Computed values

When aqueous Si–N bond cleavage in Si(OH)3-NHSi(OH)3 (Si3N4 cluster model) by H2O with the assistance of NH3 (3 added explicit waters, c(etchant) = 1 mol/L, associative path instead of the lowest path located) is calculated with ωB97M-V/SMD//B3LYP-D4 (remark: this method missed its lab check; ωB97M-V's Si-N barriers are far below those from measured etch rates), the ΔG‡ at 25 °C (maximum rise in G from the reactants or any prior minimum) is 69.1 kJ/mol. When the aqueous cleavage of the Si-Si bond of SiF-Si at a corner of a ten-atom cage cut from silicon and capped with H, as on a (111) face (a cluster model of silicon) by acid hydrolysis with H3O⁺ (3 extra explicit H2O, [etchant] = 1 M, associative pathway) is calculated with ωB97M-V/C-PCM//B3LYP-D4 (remark: this method missed its lab check; rough, as its top isn't a saddle; a lower path may exist; probably too high, as the hydronium must stay beside the bond), the ΔG‡ at 25 °C (maximum rise in G from the reactants or any prior minimum) is 193.2 kJ/mol and the log₁₀(k_TST/s⁻¹) per bond (25 °C, [etchant] = 1 M) is -21.1. We ran ωB97M-V/C-PCM//B3LYP-D4 on NH3-assisted hydrolysis of the Si–O bond at Si(OH)2-O in ring Si(OH)2O(SiH2O), a cluster model of strained SiO2, in aqueous solution (3 extra explicit H2O, [etchant] = 1 M, associative pathway) (remark: this method missed its lab check) and found that its ΔG‡ at 25 °C (maximum rise in G from the reactants or any prior minimum) is 23.5 kJ/mol and its log₁₀(k_TST/s⁻¹) per bond (25 °C, [etchant] = 1 M) is 8.7. When aqueous Si-N scission of SiH(OH)2-NHSiH3 (SiN cluster model) by 2 HF (3 more waters included explicitly, 1 mol dm⁻³ etchant with its components already associated, proceeds associatively) is calculated with LC-ωPBE-D3(BJ)/SMD//B3LYP-D4 (remark: this method missed its lab check; ωB97M-V's Si-N barriers are far below those from measured etch rates), the ΔG‡ at 25 °C (maximum rise in G from the reactants or any prior minimum) is 48.1 kJ/mol and the lg(k/s⁻¹) per bond from Eyring theory at 25 °C and c(preassociated etchant) = 1 mol/L is 4.4. When aqueous-phase rupture of the Sn–N linkage in Sn(OH)3-NHSn(OH)3, a molecular model of surface-oxidised tin nitride, by H2O2 whose O–O bond stays unbroken (with 3 more explicit water molecules and 1 mol dm⁻³ etchant, entering group attaches to the metal first, not the most favourable route found) is calculated with r²SCAN-D4/SMD//B3LYP-D4 (remark: this method missed its lab check; rough, as a constrained structure stands in for a saddle; the metal has fewer neighbors than in many solids, so may react far more easily than its film; the metal may hold too few waters; ωB97M-V's barriers on metals are below measured ones; forms with a further bridge, which can be much lower, were left out), the ΔG‡ at 25 °C (maximum rise in G from the reactants or any prior minimum) is 67.9 kJ/mol. When the breaking of the Ga-N bond in a cluster model of GaN, GaF2(H2O)-NHGa(OH)2(H2O), on reaction with HF2⁻ in the aqueous phase (3 additional explicit waters, etchant concentration 1 mol/L, via initial coordination of the entering group to the metal) is calculated with r²SCAN-D4/SMD//B3LYP-D4 (remark: this method missed its lab check; rough, as its top isn't a saddle; the metal has fewer neighbors than in many solids, so may react far more easily than its film; the metal may hold too few waters; ωB97M-V's barriers on metals are below measured ones; forms with a further bridge, which can be much lower, were left out), the ΔG‡ at 25 °C (maximum rise in G from the reactants or any prior minimum) is 60.4 kJ/mol and the log₁₀(k_TST/s⁻¹) per bond (25 °C, [etchant] = 1 M) is 2.2. We ran LC-ωPBE-D3(BJ)/SMD//B3LYP-D4 on Y–O bond cleavage in YF2(H2O)-OY(OH)2(H2O) (a cluster model of Y2O3) by HF together with H3O⁺ in aqueous solution (3 additional explicit water molecules, 1 M preassociated etchant, incoming ligand binds to the metal first) (remark: this method missed its lab check; the metal has fewer neighbors than in many solids, so may react far more easily than its film; the metal may hold too few waters; ωB97M-V's barriers on metals are below measured ones; forms with a further bridge, which can be much lower, were left out) and found that its ΔG‡ at 25 °C (maximum rise in G from the reactants or any prior minimum) is 42.8 kJ/mol and its lg(k/s⁻¹) per bond from Eyring theory at 25 °C and c(preassociated etchant) = 1 mol/L is 5.3. When the aqueous cleavage of the Si-H bond of SiF3-H by OH⁻ with N(CH3)4⁺ (1 M pre-complexed etchant, +3 explicit H2O, associative route, alternative to the lowest route found) is calculated with LC-ωPBE-D3(BJ)/SMD//B3LYP-D4 (remark: this method missed its lab check; rough, as a constrained structure stands in for a saddle), the ΔG‡ at 25 °C (maximum rise in G from the reactants or any prior minimum) is 110.9 kJ/mol. When the aqueous cleavage of the Sc-N bond of ScCl2(H2O)-NHSc(OH)2(H2O) (a cluster model of ScN) by OH⁻ (3 further explicit waters, etchant at 1 mol/L, hydrolysis) is calculated with LC-ωPBE-D3(BJ)/SMD//B3LYP-D4 (remark: this method missed its lab check; the metal has fewer neighbors than in many solids, so may react far more easily than its film; the metal may hold too few waters; ωB97M-V's barriers on metals are below measured ones; forms with a further bridge, which can be much lower, were left out), the ΔG‡ at 25 °C (maximum rise in G from the reactants or any prior minimum) is 54.3 kJ/mol and the log₁₀(k_TST/s⁻¹) per bond (25 °C, [etchant] = 1 M) is 3.3. When the aqueous oxidation of the Si-Si bond of Si(OH)3-Si(SiH3)3 (a cluster model of silicon) by H2O2 (3 further explicit waters, etchant at 1 mol/L, multistep oxidation) is calculated with LC-ωPBE-D3(BJ)/SMD//B3LYP-D4 (remark: this method missed its lab check), the ΔG‡ at 25 °C (maximum rise in G from the reactants or any prior minimum) is 114.2 kJ/mol and the log₁₀(k_TST/s⁻¹) per bond (25 °C, [etchant] = 1 M) is -7.2. When the aqueous cleavage of the Si-O bond of Si(OSiH3)3-OH (a cluster model of SiO2) by water (helped by HF) (3 further explicit waters, etchant at 1 mol/L, associative path) is calculated with ωB97M-V/C-PCM//B3LYP-D4 (remark: this method missed its lab check), the ΔG‡ at 25 °C (maximum rise in G from the reactants or any prior minimum) is 89.6 kJ/mol and the log₁₀(k_TST/s⁻¹) per bond (25 °C, [etchant] = 1 M) is -2.9. When Si–O scission by H3PO4(aq) + H3O⁺(aq) in the Si(OH)3-OGe(OH)3 cluster representing the oxide of SiGe (1 M pre-complexed etchant, +3 explicit H2O, associative route, alternative to the lowest route found) is calculated with LC-ωPBE-D3(BJ)/SMD//B3LYP-D4 (remark: this method missed its lab check), the ΔG‡ at 25 °C (maximum rise in G from the reactants or any prior minimum) is 58.6 kJ/mol. When the aqueous cleavage of the Ge-Ge bond of GeH2(OH)-GeH3 (a cluster model of germanium) by water (helped by NH3) (3 further explicit waters, etchant at 1 mol/L, an alternative to the lowest path found, direct path with no adduct) is calculated with PBE0-D3(BJ)/SMD//B3LYP-D4 (remark: this method missed its lab check; ωB97M-V's barriers for Ge and SiGe are far above those from measured etch rates), the ΔG‡ at 25 °C (maximum rise in G from the reactants or any prior minimum) is 107.3 kJ/mol. We ran ωB97M-V/SMD//B3LYP-D4 on the breaking of the Si-Ge bond in a cluster model of SiGe, SiF3-Ge(SiH3)3, on reaction with OH⁻ in the aqueous phase (3 added explicit waters, c(etchant) = 1 mol/L, associative path instead of the lowest path located) (remark: this method missed its lab check; rough, as a constrained structure stands in for a saddle; ωB97M-V's barriers for Ge and SiGe are far above those from measured etch rates) and found that its ΔG‡ at 25 °C (maximum rise in G from the reactants or any prior minimum) is 39.1 kJ/mol. We ran r²SCAN-D4/SMD//B3LYP-D4 on hydrolytic Si–H bond scission in Si(SiH3)2F–H promoted by the acid H3O⁺ in aqueous solution (silicon cluster model) (3 extra explicit H2O, [etchant] = 1 M, associative pathway) (remark: this method missed its lab check; probably too high, as the hydronium must stay beside the bond) and found that its ΔG‡ at 25 °C (maximum rise in G from the reactants or any prior minimum) is 87.7 kJ/mol and its log₁₀(k_TST/s⁻¹) per bond (25 °C, [etchant] = 1 M) is -2.6. When aqueous F⁻-assisted H2O2 oxidation of the Ge-H bond of Ge(SiH3)3-H, a cluster model for SiGe (+3 explicit H2O, [preassociated etchant] = 1 M, one-step oxidation) is calculated with LC-ωPBE-D3(BJ)/SMD//B3LYP-D4 (remark: this method missed its lab check; B3LYP-D4 and ωB97M-V disagree, so the saddle may be misplaced; ωB97M-V's barriers for Ge and SiGe are far above those from measured etch rates), the ΔG‡ at 25 °C (maximum rise in G from the reactants or any prior minimum) is 181.2 kJ/mol and the lg(k/s⁻¹) per bond from Eyring theory at 25 °C and c(preassociated etchant) = 1 mol/L is -18.9. We ran r²SCAN-D4/SMD//B3LYP-D4 on the aqueous cleavage of the Si-O bond of Si(CH2SiH3)(OH)2-OSiH3 (a cluster model of a low-k film or a silane's monolayer) by HF2⁻ (3 further explicit waters, etchant at 1 mol/L, associative path) (remark: this method missed its lab check) and found that its ΔG‡ at 25 °C (maximum rise in G from the reactants or any prior minimum) is 51.8 kJ/mol and its log₁₀(k_TST/s⁻¹) per bond (25 °C, [etchant] = 1 M) is 3.7. When HF-mediated W–O bond scission in the WO3 model cluster WO2(OH)-OWO2OH in water (with 6 more explicit water molecules and 1 mol dm⁻³ etchant, entering group attaches to the metal first, not the most favourable route found) is calculated with r²SCAN-D4/SMD//B3LYP-D4 (remark: this method missed its lab check; the vibrations don't confirm a saddle; the metal has fewer neighbors than in many solids, so may react far more easily than its film; the metal may hold too few waters; ωB97M-V's barriers on metals are below measured ones; forms with a further bridge, which can be much lower, were left out), the ΔG‡ at 25 °C (maximum rise in G from the reactants or any prior minimum) is 65.9 kJ/mol. When the breaking of the Al-O bond in a cluster model of Al2O3, AlCl2(H2O)-OAl(OH)2(H2O), on reaction with HF2⁻ in the aqueous phase (3 additional explicit waters, etchant concentration 1 mol/L, via initial coordination of the entering group to the metal) is calculated with PBE0-D3(BJ)/SMD//B3LYP-D4 (remark: this method missed its lab check; the metal has fewer neighbors than in many solids, so may react far more easily than its film; the metal may hold too few waters; ωB97M-V's barriers on metals are below measured ones; forms with a further bridge, which can be much lower, were left out), the ΔG‡ at 25 °C (maximum rise in G from the reactants or any prior minimum) is 26.8 kJ/mol and the log₁₀(k_TST/s⁻¹) per bond (25 °C, [etchant] = 1 M) is 8.1. We ran ωB97M-V/C-PCM//B3LYP-D4 on the reaction of HF2⁻ with SiF3-CH2F in water that breaks the Si-C bond (cluster model of an as-made or post-plasma low-k film) (3 extra explicit H2O, [etchant] = 1 M, associative pathway) (remark: this method missed its lab check) and found that its ΔG‡ at 25 °C (maximum rise in G from the reactants or any prior minimum) is 96.7 kJ/mol and its log₁₀(k_TST/s⁻¹) per bond (25 °C, [etchant] = 1 M) is -4.2. When the aqueous-phase H2O2 oxidation of the Si-Si bond in a SiF3-Si(GeH3)3 cluster representing SiGe (microsolvated by 3 additional H2O, c(etchant) = 1 mol/L, oxidation in multiple steps) is calculated with ωB97M-V/SMD//B3LYP-D4 (remark: this method missed its lab check), the ΔG‡ at 25 °C (maximum rise in G from the reactants or any prior minimum) is 67.7 kJ/mol, the log₁₀(k_TST/s⁻¹) per bond (25 °C, [etchant] = 1 M) is 0.9 and the log k2 (Eyring, per bond, k2 in M⁻¹ s⁻¹, 25 °C, infinite dilution) is 0.9. We ran PBE0-D3(BJ)/SMD//B3LYP-D4 on the aqueous cleavage of the Si-H bond of Si(OSiH3)(SiH3)2-H (a cluster model of silicon's native oxide) by NH2O⁻ (3 further explicit waters, etchant at 1 mol/L, associative path) (remark: this method missed its lab check) and found that its ΔG‡ at 25 °C (maximum rise in G from the reactants or any prior minimum) is 62.5 kJ/mol and its log₁₀(k_TST/s⁻¹) per bond (25 °C, [etchant] = 1 M) is 1.8. When Si–F bond cleavage in Si(OH)3-F by OH⁻ in aqueous solution (6 added explicit waters, c(etchant) = 1 mol/L, associative path instead of the lowest path located) is calculated with LC-ωPBE-D3(BJ)/SMD//B3LYP-D4 (remark: this method missed its lab check), the ΔG‡ at 25 °C (maximum rise in G from the reactants or any prior minimum) is 55.4 kJ/mol. We ran ωB97M-V/C-PCM//B3LYP-D4 on the wet-etch step in which OH⁻, with N(CH3)4⁺ present, breaks the Si-Si bond of SiF2-Si on an edge of a ten-atom silicon cluster terminated by H (cluster model of the (100) Si face), in aqueous solution (3 more waters included explicitly, 1 mol dm⁻³ etchant with its components already associated, proceeds associatively) (remark: this method missed its lab check; rough, as its top isn't a saddle) and found that its ΔG‡ at 25 °C (maximum rise in G from the reactants or any prior minimum) is 40.4 kJ/mol and its lg(k/s⁻¹) per bond from Eyring theory at 25 °C and c(preassociated etchant) = 1 mol/L is 5.7. We ran ωB97M-V/C-PCM//B3LYP-D4 on the cleavage of the Ge-H bond of Ge(GeH3)3-H (a cluster model of germanium) by HF2⁻ with NH4⁺ in aqueous solution (3 extra explicit H2O, [preassociated etchant] = 1 M, direct route, no adduct) (remark: this method missed its lab check; ωB97M-V's barriers for Ge and SiGe are far above those from measured etch rates) and found that its ΔG‡ at 25 °C (maximum rise in G from the reactants or any prior minimum) is 147.2 kJ/mol and its lg(k/s⁻¹) per bond from Eyring theory at 25 °C and c(preassociated etchant) = 1 mol/L is -13.0. We ran PBE0-D3(BJ)/SMD//B3LYP-D4 on the aqueous cleavage of the Ge-Si bond of Ge(SiH3)(OH)2-SiH3 (a cluster model of SiGe) by water (2 further explicit waters, in pure water, direct path with no adduct) (remark: this method missed its lab check; ωB97M-V's barriers for Ge and SiGe are far above those from measured etch rates) and found that its ΔG‡ at 25 °C (maximum rise in G from the reactants or any prior minimum) is 158.4 kJ/mol and its log10 of the per-bond transition state theory rate in s⁻¹ at 25 °C in pure H2O is -14.9. When the aqueous cleavage of the B-O bond of B(OH)2-OSi(OH)3 (a cluster model of borosilicate glass) by F⁻ (4 further explicit waters, etchant at 1 mol/L, associative path) is calculated with ωB97M-V/C-PCM//B3LYP-D4 (remark: this method missed its lab check), the ΔG‡ at 25 °C (maximum rise in G from the reactants or any prior minimum) is 62.0 kJ/mol and the log₁₀(k_TST/s⁻¹) per bond (25 °C, [etchant] = 1 M) is 1.9. When the aqueous cleavage of the Si-O bond of Si(OSi(OH)3)2(OH)-OSi(OH)3 (a cluster model of SiO2) by water (helped by H3PO4) (3 extra explicit H2O, [etchant] = 1 M, associative pathway) is calculated with r²SCAN-D4/SMD//B3LYP-D4 (remark: this method missed its lab check), the ΔG‡ at 25 °C (maximum rise in G from the reactants or any prior minimum) is 73.4 kJ/mol and the log₁₀(k_TST/s⁻¹) per bond (25 °C, [etchant] = 1 M) is -0.1. When aqueous-phase acidic hydrolysis of the silicon–nitrogen bond by H3O⁺ in silicon nitride modeled as the Si(NH2)2(OH)-NHSiH3 cluster (etchant 1 mol dm⁻³, 1 additional explicit solvent water, associative mechanism) is calculated with ωB97M-V/C-PCM//B3LYP-D4 (remark: this method missed its lab check; probably overstates the barrier, as another protonated group would leave first; with so few waters the barrier may be far off; ωB97M-V's Si-N barriers are far below those from measured etch rates), the ΔG‡ at 25 °C (maximum rise in G from the reactants or any prior minimum) is 102.7 kJ/mol and the log₁₀(k_TST/s⁻¹) per bond (25 °C, [etchant] = 1 M) is -5.2. We ran PBE0-D3(BJ)/SMD//B3LYP-D4 on the aqueous cleavage of the Hf-N bond of Hf(NH2)3-NHHf(NH2)3 (a cluster model of a nitrogen-rich nitride of Hf) by F⁻ (with 3 more explicit water molecules and 1 mol dm⁻³ etchant, entering group attaches to the metal first, not the most favourable route found) (remark: this method missed its lab check; rough, as a constrained structure stands in for a saddle; the metal has fewer neighbors than in many solids, so may react far more easily than its film; the metal may hold too few waters; ωB97M-V's barriers on metals are below measured ones; forms with a further bridge, which can be much lower, were left out) and found that its ΔG‡ at 25 °C (maximum rise in G from the reactants or any prior minimum) is 56.3 kJ/mol. When Si–Si bond oxidation by H2O2 in the presence of NH3 in water (SiH2(SiH3)-SiH3 cluster model of Si) (3 extra explicit water molecules, etchant 1 M with components pre-complexed, non-lowest alternative, multi-step oxidation) is calculated with ωB97M-V/SMD//B3LYP-D4 (remark: this method missed its lab check; rough, as a constrained structure stands in for a saddle), the ΔG‡ at 25 °C (maximum rise in G from the reactants or any prior minimum) is 90.8 kJ/mol. We ran PBE0-D3(BJ)/SMD//B3LYP-D4 on the aqueous cleavage of the Si-Si bond of Si(OH)2-Si on an edge of a ten-atom cage cut from silicon and capped with H, as on a (100) face (a cluster model of silicon) by acid hydrolysis with H3O⁺ (1 M etchant, +3 explicit H2O, direct reaction, no adduct formed) (remark: this method missed its lab check; probably too high, as the hydronium must stay beside the bond) and found that its ΔG‡ at 25 °C (maximum rise in G from the reactants or any prior minimum) is 117.3 kJ/mol and its log₁₀(k_TST/s⁻¹) per bond (25 °C, [etchant] = 1 M) is -7.7.